Calculated properties

aqueous SiH(GeH3)(SiH3)-GeH3 + OH⁻ reaction (Si–Ge cleavage, SiGe cluster model), extra explicit waters: 3, etchant: 1 M, mechanism: associative
functional: ωB97M-V/SMD//B3LYP-D4
remark: this method missed its lab check; no saddle was found, so a constrained structure stands in for it
Gibbs free energy of TS2 (Si–Ge bond cleavage) relative to the separated reactants at 25 °C: 24.8 kJ mol⁻¹

α-cristobalite SiO2(101) with 4.9 single silanols per nm², reaction O-H* + SiMe(OMe)3 + H2O → O-SiMe(OMe)2* + MeOH + H2O (first ligand exchange), 1.63 nm² cell
functional: rev-vdW-DF2//r2SCAN+rVV10
remark: r2SCAN+rVV10 missed its lab check on barriers
activation energy E_a measured from the adsorbed state: 1.22 eV
E_TS relative to the separated reactants: -0.50 eV
E_a,rev (from adsorbed products): 1.15 eV
overall energy barrier including desorption (largest rise from any state to a subsequent one): 1.23 eV